Calculated properties

At the DFT (r2SCAN) level, the (110) surface of Ta3Mo2Fe (P4/mmm) (6.7 Å film) shows a magnetic moment of 0.31 μB/atom.
According to HSEsol, a (010) slab of magnesium vanadium oxide (Mg$_{5}$VO$_{6}$) (C2/m, No. 12) (t$_{film}$ = 4.5 Å) has a magnetic moment of 0.21 μB/atom.
According to optB88-vdW, the (100) surface of MoCo3 (Pmmn) (4.0 Å film) has a magnetic moment of 0.63 μB/atom.
At the DFT (r2SCAN) level, a (100) slab of intermetallic PtPd$_{3}$Ni$_{4}$ (I4/mmm, No. 139) (t$_{film}$ = 3.8 Å) shows a magnetic moment of 0.68 μB/atom.
At the hybrid DFT (HSE06) level, a (11-20) slab of cesium praseodymium sulfide (CsPrS$_{2}$) (R-3m, No. 166) (t$_{film}$ = 4.2 Å) shows a magnetic moment of 0.50 μB/atom.
According to DFT-PBEsol, a (110) thin film of intermetallic Sr$_{4}$Mg$_{3}$Ag (roughly 11 angstroms thick, using the ordered phase's crystallographic axes, outermost strontium atoms replaced by europium) has a magnetic moment of 0.92 μB/atom.
According to hybrid DFT (HSE06), a (110) thin film of intermetallic Fe$_{4}$PtNi (roughly 8 angstroms thick, using the ordered phase's crystallographic axes, outermost iron atoms replaced by copper) has a magnetic moment of 1.23 μB/atom.
At the rev-vdW-DF2+SOC level, a two-dimensional crystal of rhombohedral chromic chloride (1-layer) shows a magnetic moment of 0.75 μB/atom.
According to DFT (r2SCAN), hafnium iron nitride (Hf$_{2}$FeN$_{2}$) (I4/mmm, No. 139) has a magnetic moment of 0.29 μB/atom.
At the hybrid DFT (HSE06) level, a (11-20) thin film of barium strontium copper germanide (BaSrCuGe) (roughly 9 angstroms thick, using the ordered phase's crystallographic axes, outermost barium atoms replaced by lanthanum) shows a magnetic moment of 0.12 μB/atom.
At the DFT (r2SCAN) level, thallium manganese tin telluride (Tl$_{2}$MnSnTe$_{4}$) (I-42m, No. 121) (remark: not the ground state) shows a magnetic moment of 0.62 μB/atom.
According to hybrid DFT (HSE06), a (10-10) slab of manganese cobalt germanide (MnCoGe) (P6$_{3}$/mmc, No. 194) (t$_{film}$ = 10.4 Å) has a magnetic moment of 1.58 μB/atom.
According to LAK, Br$_{2}$Cl$_{2}$CuRb$_{2}$ (Cmce, No. 64) has a magnetic moment of 0.14 μB/atom.
According to DFT (r2SCAN), intermetallic Ti$_{3}$VIn$_{2}$ (Amm2, No. 38) (remark: doubtful) has a magnetic moment of 0.05 μB/atom.
According to vdW-DF2, a (0001) slab of intermetallic Ti$_{4}$Ir$_{2}$Co (R-3m, No. 166) (t$_{film}$ = 13.8 Å) has a magnetic moment of 0.11 μB/atom.
At the TM level, the (101) surface of FePt5 (P4/mmm) (8.0 Å film) shows a magnetic moment of 0.65 μB/atom.
According to DFT-PBEsol, the (11-20) surface of FeCo4Ni2 (R3m) (6.1 Å film) has a magnetic moment of 1.58 μB/atom.
At the DFT-PBEsol level, intermetallic Ru$_{5}$Ir$_{6}$Co (Immm, No. 71) shows a magnetic moment of 0.04 μB/atom.
According to DFT (r2SCAN), a (010) slab of wolframite nickel tungsten oxide (t$_{film}$ = 11.2 Å) (remark: not the ground state) has a magnetic moment of 0.33 μB/atom.
According to DFT (r2SCAN), a (100) slab of strontium lanthanum nickel oxide (SrLaNiO$_{4}$) (I4mm, No. 107) (t$_{film}$ = 5.7 Å) has a magnetic moment of 0.18 μB/atom.
At the DFT (r2SCAN) level, a (100) slab of intermetallic FeRh$_{2}$Co (I-4m2, No. 119) (t$_{film}$ = 3.6 Å) shows a magnetic moment of 1.85 μB/atom.
At the DFT (r2SCAN) level, the (001) surface of NaMnSi2O6 (C2/c) (10.4 Å film) shows a magnetic moment of 0.40 μB/atom.
At the PBEsol+SOC level, a two-dimensional crystal of manganese platinum selenide (MnPtSe$_{4}$) (C2/m, No. 12) (2 ML) (remark: not the ground state) shows a magnetic moment of 0.48 μB/atom.
At the DFT-PBEsol level, a (311) slab of L12 Co$_{3}$Ti (Pm-3m, No. 221) (t$_{film}$ = 5.3 Å) shows a magnetic moment of 0.77 μB/atom.